Calculated properties

ωB97M-V/C-PCM//B3LYP-D4 predicts that the cleavage of the Ge-H bond in GeH(GeH3)2-H (Ge cluster model) by aqueous H2F3⁻ (3 further explicit waters, etchant at 1 mol/L, direct path with no adduct) (remark: this method missed its lab check; ωB97M-V's barriers for Ge and SiGe are far above those from measured etch rates) has an effective activation Gibbs energy at 25 °C (maximum rise above the lowest preceding minimum, reactants included) of 142.8 kJ mol⁻¹ and a lg(k/s⁻¹) per bond from Eyring theory at 25 °C and c(etchant) = 1 mol/L of -12.2. r2SCAN-D4/SMD//B3LYP-D4 predicts that the aqueous cleavage of the Sc-O bond of Sc(OH)2(H2O)-OSc(OH)2(H2O) (a cluster model of Sc2O3) by OH⁻ (3 further explicit waters, etchant at 1 mol/L, hydrolysis) (remark: this method missed its lab check; the metal has fewer neighbors than in many solids, so may react far more easily than its film; the metal may hold too few waters; ωB97M-V's barriers on metals are below measured ones; forms with a further bridge, which can be much lower, were left out) has an effective activation Gibbs energy at 25 °C (maximum rise above the lowest preceding minimum, reactants included) of 46.8 kJ mol⁻¹ and a lg(k/s⁻¹) per bond from Eyring theory at 25 °C and c(etchant) = 1 mol/L of 4.6.